DFT results

Within r²SCAN+rVV10, 1,3-dimethylimidazol-2-ylidene adsorbed on a-Al₂O₃ with an OH site density of 7.2 sites/nm² (1.11 nm² surface unit cell) (remark: one patch of a glass that a learned potential made; the slab has a lower form) is found to have a minimum interatomic distance between C of the adsorbed molecule and Al of the substrate surface of 2.09 Å and a Bader charge of the adsorbate of 0.04 e.